- B5As3S3 (space group Pna21), Ge on As's site: r²SCAN+rVV10, against HSE06's band edges dopant acceptor ionization energy EA − EV 0.45 eV, deepest defect level measured from the nearest band edge 0.45 eV
- Al3Ga3Na6Te4O24 (space group I-43d, cubic): DFT (r2SCAN) bulk modulus B0 120 GPa